DFT results

| formula | space group | case | theory | remark | result |
|---|---|---|---|---|---|
| cubic InP | F-43m, cubic | vacancy on In's site, -3 charge state, 1 × 10²⁰ defects per cm³, excluding phonon scattering by free carriers | r2SCAN + T-matrix and Boltzmann transport | this method missed its lab check on dopants that give free carriers; the defect's scattering is probably a little low; the change in the bonds probably reaches beyond the atoms calculated; a lower structure may have been missed; this charge state may not be the stable one | lattice thermal conductivity (T = 300 K, boundary mean free path Λb = 20 nm) 2.94 W m-1 K-1; lattice thermal conductivity (T = 300 K, boundary mean free path Λb = 100 nm) 5.18 W m-1 K-1; lattice thermal conductivity (T = 300 K, boundary mean free path Λb = 1000 nm) 8.64 W m-1 K-1 |
| zinc blende AsGa | F-43m, cubic | Ba_Ga center, q = -1, Ba relaxed off-site, no electron–phonon scattering, defect density 1e20 cm⁻³ | r2SCAN + T-matrix and Boltzmann transport | this method missed its lab check on dopants that give free carriers; rough, as an atom is too loosely held to be harmonic | LTC at 300 K with the defect modelled solely by its mass difference ΔM 32.4 W m-1 K-1 |
| cubic AsB | F-43m, cubic | N_As center, neutral point defects, number density 1·10²⁰ cm⁻³ | HSE06 (partly with r2SCAN force constants) + T-matrix and Boltzmann transport | the same calculation in r2SCAN missed its lab check | LTC at 300 K with the defect modelled solely by its mass difference ΔM 244 W m-1 K-1; LTC at 300 K with the defect modelled solely by changes in interatomic force constants 314 W m-1 K-1 |
| β-CSi | - | Ir_Si center, +1 charge state, excluding phonon scattering by free carriers | HSE06 (partly with r2SCAN force constants) + T-matrix and Boltzmann transport | the same calculation in r2SCAN missed its lab check on dopants that give free carriers; the defect's scattering is probably a little low; rough, as it's largely extrapolated to long waves; from a small supercell, whose images affect the defect strongly | lattice part of the thermal conductivity at 300 K with 1 × 10²¹ defects per cm³ 47.3 W m-1 K-1 |
| wurtzite AlN | P63mc | interstitial C, charge +2, no free-carrier scattering, 1e20 defects/cm³, averaged over directions | HSE06 (partly with r2SCAN force constants) + T-matrix and Boltzmann transport | the same calculation in r2SCAN missed its lab check on dopants that give free carriers; the defect's scattering is probably a little low; from a small supercell, whose images affect the defect strongly; rough, as a distortion around the defect is nearly unstable | phonon thermal conductivity at 300 K including only the defect's force-constant perturbation and not its mass 107 W m-1 K-1 |
| C | Fd-3m | interstitial H, neutral, 1 unpaired electron | PBEsol (partly with r2SCAN force constants) + T-matrix and Boltzmann transport | the same calculation in r2SCAN missed its lab check; leaves out scattering by the defect's spin or reorientation; from a small supercell, whose images affect the defect strongly | 300 K lattice thermal conductivity at a defect density of 1E17 cm-3 2310 W m-1 K-1; lattice thermal conductivity (LTC) with 1 × 10^18 defects/cm^3 at T = 300 K 2270 W m-1 K-1; lattice thermal conductivity at 300 K for a defect concentration of 1 × 10¹⁹ cm⁻³ 1980 W m-1 K-1; κph (T = 300 K, N_def = 1 × 10²⁰ cm⁻³) 1200 W m-1 K-1; lattice part of the thermal conductivity at 300 K with 1 × 10²¹ defects per cm³ 545 W m-1 K-1 |
| sapphire (Al2O3) | - | Mn_Al center, defect conc. 1E20/cm3, q = -1, 5 unpaired e⁻, excl. free-carrier scattering | r2SCAN + T-matrix and Boltzmann transport | this method missed its lab check on dopants that give free carriers; the defect's scattering is probably a little low; leaves out scattering by the defect's spin or reorientation | lattice thermal conductivity perpendicular to the c axis at 300 K 32.0 W m-1 K-1; c-axis lattice thermal conductivity κL at 300 K 32.6 W m-1 K-1 |
| zinc-blende GaSb | F-43m | H on Sb's site, charge -2, H relaxed off the site, like an interstitial beside a vacancy, no free-carrier scattering, 1e20 defects/cm³ | r2SCAN + T-matrix and Boltzmann transport | this method missed its lab check on dopants that give free carriers; the defect's scattering is probably a little low; rough, as an atom is too loosely held to be harmonic | lattice thermal conductivity (T = 300 K, boundary mean free path Λb = 20 nm) 2.59 W m-1 K-1; lattice thermal conductivity (T = 300 K, boundary mean free path Λb = 100 nm) 3.90 W m-1 K-1; lattice thermal conductivity (T = 300 K, boundary mean free path Λb = 1000 nm) 5.59 W m-1 K-1 |